HSE06@PBE predicts that a (110)-oriented chalcopyrite AgGaS2 surface (5.9 Å thick film) has an E_vac − E_VBM of 6.8 eV.